When LiCa2NpO6 [R3] is calculated with r2SCAN shifted to the HSE06 gap, the onset of direct absorption at 1 per μm is 3.19 eV, the calculated onset above band gap is 0.06 eV, the onset of direct absorption at 10 per μm is 4.29 eV, the direct absorption at 589 nm is 0.00 per μm and the efficiency of an ideal solar cell 0.5 μm thick by direct absorption is 1.9 %.
When VMoS₄ [P-6m2] is calculated with HSE, the calculated least direct gap is 0.68 eV.
When C32H26N2O2S4 [P-1] is calculated with r2SCAN+rVV10, the bulk over shear modulus is 2.41, the longitudinal sound speed is 3.47 km/s, the transverse sound speed is 1.80 km/s, the mean sound speed is 2.01 km/s, the Debye temperature is 278 K and the minimum lattice thermal conductivity is 0.85 W/(m K).
We ran HSE on RaGd₂CoO₅ [Immm] and found that its calculated band gap is 3.46 eV.